ZrSi<sub>5</sub>N<sub>8</sub> (space group No. 6) was studied in GFN1-xTB (tight binding), where its K<sub>0</sub> equals 153 GPa.

PtNi<sub>2</sub> (space group No. 164) was studied in DFT (PBEsol), where its V/N equals 12.3 Å^3/atom.

Gd<sub>2</sub>Au<sub>2</sub>Cu<sub>4</sub>As<sub>5</sub> (space group No. 139) was studied in PBE+U, where its unit-cell parameter a equals 3.982 angstrom and its c-axis lattice parameter equals 30.71 angstrom.

FeMo2 (space group P-3m1) (P-3m1 order with 42% unlike pairs) was studied in PET-OMat-S (machine-learned potential), where its formation energy equals 0.13 eV atom⁻¹.

FePtPdNi (space group Pmmm) (+1.2% biaxial strain in the (100) plane) was studied in DFT (PBEsol), where its N(E) within ~0.2 eV of E<sub>F</sub> equals 0.881 states/eV per atom, its spin polarization P close to the Fermi level equals -56.28 %, its largest atomic spin magnetic moment equals 3.133 Bohr magnetons, its elastic strain energy equals 2.781 meV/atom and its average in-plane normal stress (+ tensile, − compressive) equals 2.847 GPa.

Within DFT (PBE), rutile TiO2 (space group P42/mnm) (-1.2% uniaxial strain along [001]) is found to have an average strain perpendicular to the loading direction of 0.411 %.

MnO (space group No. 26) was studied in DFT (PBEsol), where its largest atomic spin magnetic moment equals 3.940 Bohr magnetons. In experiments on MnO (Fm-3m), the ordered moment is 5 μB (for Mn, neutron diffraction).

monoclinic YMn6Co6 (space group C2/m) was studied in DFT (PBE), where its V/N equals 12.6 Å^3/atom.

SiGe<sub>7</sub> (space group No. 215) ((110) plane strained biaxially by +1%) was studied in Tersoff (force field), where its V/N equals 22.6 Å^3/atom.

Within PET-OMat-S (machine-learned potential), V<sub>2</sub>GeSn (space group No. 156) is found to have a formation energy of 0.33 eV atom⁻¹.

Within DFT (PBEsol), PbSnSeTe (space group No. 123) is found to have a unit-cell parameter a of 4.406 angstrom, a c-axis lattice parameter of 6.199 angstrom, a mass density of 7.346 g/cm³, a mean nearest-neighbour distance of 3.100 angstrom, a shortest Pb–X distance (X in the first shell) of 3.100 angstrom and a maximum first-shell bond length around lead of 3.116 angstrom.

CdHgZnSe<sub>3</sub> (space group No. 44) was studied in DFT-LDA, where its mass density equals 6.651 g/cm³, its mean nearest-neighbour distance equals 2.524 angstrom, its unit-cell parameter a equals 4.149 angstrom, its b-axis lattice constant equals 4.155 angstrom, its c-axis lattice parameter equals 17.82 angstrom and its average distance from the Se site to its 4 nearest neighbors equals 2.555 angstrom.

BaAl<sub>2</sub>ZrO<sub>6</sub> (space group No. 155) was studied in MACE-MPA-0+D3(BJ) (machine-learned potential), where its V/N equals 11.0 Å^3/atom.

GaAlO3 (space group Cm) (+1.5% biaxial strain in the (001) plane, other dimensions held) was studied in DFT (PBEsol), where its mean nearest-neighbour distance equals 1.839 angstrom, its shortest O–X distance (X in the first shell) equals 1.785 angstrom and its maximum first-shell bond length around oxygen equals 2.075 angstrom.

Within DFT (r2SCAN), Ru<sub>2</sub>CoNiSi<sub>8</sub> (space group No. 160) (remark: doubtful: it includes the strain energy of another functional's geometry) is found to have a formation energy of -0.34 eV atom⁻¹.

Mg<sub>4</sub>CdO<sub>5</sub> (space group No. 71) (at 4 GPa) was studied in SevenNet-l3i5+D3(BJ) (machine-learned potential) (remark: without LO-TO splitting), where its highest phonon wavenumber at q = 0 (without LO–TO splitting) equals 635 cm-1.